Calculated properties

compound & system & method & remark & result \\
\hline
the reaction HCOOH* → HCO* + OH* on Ru(0001) precovered with 1.3 (EtCp) per nm² & 1.59 nm² cell & harmonic transition-state theory on rev-vdW-DF2 & this method missed its lab check on clean surfaces' barriers; an adsorbed state may be short-lived & lg(k$_{rev}$/s⁻¹) at 300 °C, site-normalised, unit coverages 5.0 \\
bond scission in SiCl$_3$I* yielding SiCl$_3$* + I* on hexagonal MoSi$_2$(10-11) terminated by Si atoms & - & harmonic transition-state theory on optB88-vdW//rev-vdW-DF2 & the same calculation in rev-vdW-DF2 missed its lab check on barriers; the surface itself rearranges & lg(k$_{rev}$/s⁻¹) at 300 °C, site-normalised, unit coverages 0.8 \\
the reaction Mo(NH3)Cl3* → MoCl3* + NH3* on Mo/N-terminated β-Mo2N(001) & - & harmonic transition-state theory on r2SCAN+rVV10//rev-vdW-DF2 & the same calculation in rev-vdW-DF2 missed its lab check on barriers; the program warned about an electronic state; may include the slab's own magnetism; the barrier may be far too high, as the path may not begin at the reactant's lowest pose & lg(k$_{rev}$/s⁻¹) at 300 °C, site-normalised, unit coverages 9.5 \\
decomposition of adsorbed Zn(C$_2$H$_5$)Cl to adsorbed ZnCl and adsorbed C$_2$H$_5$ on the Co(0001) surface & - & harmonic transition-state theory on RPBE//rev-vdW-DF2 & only an estimate, as no saddle converged; a reactant or product has no intact minimum & lg(k$_{rev}$/s⁻¹) at 300 °C, site-normalised, unit coverages 4.6 \\
MoCl$_5$(ads) → MoCl$_4$(ads) + Cl(ads) on Mo(110) at an O precoverage of 10.7 nm⁻² & surface cell area 1.12 nm² & harmonic transition-state theory on r2SCAN+rVV10//rev-vdW-DF2 & the same calculation in rev-vdW-DF2 missed its lab check on clean surfaces' barriers; it may split as it lands; a ligand has nearly left the adsorbed molecule; the layer has a lower arrangement that the search missed; the layer rearranges into a higher form than its reference, and a lower one may exist; further bonds break past the saddle & lg(k$_{rev}$/s⁻¹) at 300 °C, site-normalised, unit coverages -7.3 \\
elementary step SiH$_3$Br* → SiH$_3$* + Br* on the Si termination of C54-TiSi$_2$(111) at 17.6 nm⁻² Si precoverage & surface cell area 1.36 nm² & harmonic transition-state theory on RPBE//rev-vdW-DF2 & the surface itself rearranges; the layer rearranges into a lower form than its reference; the layer has a lower arrangement that the search missed; counts from the reactant's rearranged layer; the search may have missed a lower arrangement of the layer & lg(k$_{rev}$/s⁻¹) at 300 °C, site-normalised, unit coverages -5.9 \\
Ir(111)-mediated dissociation AlH(N(CH$_3$)$_3$)_ad → Al(N(CH$_3$)$_3$)_ad + H_ad & - & harmonic transition-state theory on rev-vdW-DF2 & this method missed its lab check on barriers & lg(k$_{rev}$/s⁻¹) at 300 °C, site-normalised, unit coverages 12.2 \\
the reaction Al(acac)(CH3)2* → Al(CH3)2* + acac* on Rh(111) & acac: acetylacetonate & harmonic transition-state theory on RPBE//rev-vdW-DF2 & - & lg(k$_{rev}$/s⁻¹) at 300 °C, site-normalised, unit coverages 10.4; log10 of the reactive sticking probability at 300 °C -18.3 \\
reaction Al(CH3)(Cp)* → Al(CH3)* + (Cp)* on Al-terminated θ-CuAl2(001) & - & harmonic transition-state theory on RPBE//rev-vdW-DF2 & - & lg(k$_{rev}$/s⁻¹) at 300 °C, site-normalised, unit coverages 7.7 \\
the reaction NH2* + O* → NH* + OH* on Al-terminated γ-TiAl(110) & - & harmonic transition-state theory on RPBE//rev-vdW-DF2 & the saddle has no imaginary mode on a rigid slab & lg(k$_{rev}$/s⁻¹) at 300 °C, site-normalised, unit coverages 8.9 \\
reaction Si3H8* + Cl* → SiH3SiH2SiH2* + HCl* on Ni/Si-terminated NiSi(010) (axes b < a < c) & - & harmonic transition-state theory on r2SCAN+rVV10//rev-vdW-DF2 & the same calculation in rev-vdW-DF2 missed its lab check on barriers; a lower minimum than the products' lies just after the saddle & lg(k$_{rev}$/s⁻¹) at 300 °C, site-normalised, unit coverages 10.1 \\
elementary step CO$_2$* → CO* + O* on the Si-terminated (011) surface of PtSi (axes b < a < c) & - & harmonic transition-state theory on r2SCAN+rVV10//rev-vdW-DF2 & the same calculation in rev-vdW-DF2 missed its lab check on barriers; the surface itself rearranges & lg(k$_{rev}$/s⁻¹) at 300 °C, site-normalised, unit coverages 11.1 \\
reaction Al(CH3CH(CH2)CH3)(EtCp)* → Al(CH3CH(CH2)CH3)* + (EtCp)* on Al/Co-terminated CoAl(110) & - & harmonic transition-state theory on optB88-vdW//rev-vdW-DF2 & the same calculation in rev-vdW-DF2 missed its lab check on barriers & lg(k$_{rev}$/s⁻¹) at 300 °C, site-normalised, unit coverages 8.1 \\